Within r²SCAN+rVV10, the (011) surface of CsZnAlF6 (space group Imma) (remark: from the mean of two faces 0.9 eV apart; about 0.7 eV more on a face of like energy) is found to have an IE (semilocal DFT) of 7.40 eV and an electron affinity at the semilocal level of 1.56 eV. a NaAlTe2(100) slab (space group Fdd2, #43) (against: water) was studied in r²SCAN+rVV10, where its IE (semilocal DFT) equals 5.30 eV and its electron affinity at the semilocal level equals 2.58 eV. a chalcopyrite LiInSe2(110) slab (space group I-42d, #122) (against: water) was studied in r²SCAN+rVV10, where its IE (semilocal DFT) equals 6.30 eV and its electron affinity at the semilocal level equals 4.08 eV. Within r2SCAN meta-GGA, the (101) surface of calcium ferrite-type CaAl2O4 (space group Pnma) (against: GaN) (remark: about 3.9 eV less on a face of like energy) is found to have an IE (semilocal DFT) of 7.77 eV and an electron affinity at the semilocal level of 2.30 eV. Within r²SCAN+rVV10, an AgCl(001) slab (space group P63/mmc, #194) (remark: about 0.9 eV more on a face of like energy) is found to have an IE (semilocal DFT) of 6.15 eV and an electron affinity at the semilocal level of 4.47 eV. As measured, AgCl (Fm-3m) has an ionisation energy of 6 eV (photoemission threshold) and an electron affinity of 3 eV. Within r²SCAN+rVV10, the (010) surface of BaSi2O5 (space group Pnma) (remark: from the mean of two faces 2.0 eV apart) is found to have an IE (semilocal DFT) of 6.77 eV and an electron affinity at the semilocal level of 1.33 eV. Within r²SCAN+rVV10, the (100) surface of Al4CO4 (space group Cmc21) is found to have an IE (semilocal DFT) of 6.74 eV and an electron affinity at the semilocal level of 2.48 eV. Within r2SCAN meta-GGA, an Al2Te3(001) slab (space group I-42d, #122) is found to have an IE (semilocal DFT) of 5.80 eV and an electron affinity at the semilocal level of 3.10 eV.